Calculated properties

crystal	system	functional	remark	log10 of the reaction probability per collision from the gas (300 °C, if the layer doesn't block it)
NH3(ads) → NH2(ads) + H(ads) on Mo(321) at a C precoverage of 9.0 nm⁻²	slab area 1.11 × 10⁻¹⁴ cm² per cell	harmonic transition-state theory on RPBE//rev-vdW-DF2	the surface itself rearranges; the search may have missed a lower arrangement of the layer; may include a further rebuilding of the surface; any barrier to entering the layer is left out	-5.0